[r2SCAN+rVV10] α-quartz SiO2(0001) with a silanol number of 9.7 OH/nm² (all geminal), etch step (*O)2SiF2 + HF(g) + MeOH(g) → (*O)SiF3 + *OH + CH3OH(g) (HF breaking the Si-O back bond, with MeOH as the proton's relay), 1.44 nm² cell: zero-point correction to the activation barrier (from the adsorbed state) = 0.04 eV, zero-point correction to the transition-state energy (relative to the separated reactants) = 0.18 eV, zero-point correction to the co-adsorption energy of both molecules before reaction = 0.14 eV, zero-point correction to the reaction energy (from the separated reactants to the separated products) = 0.10 eV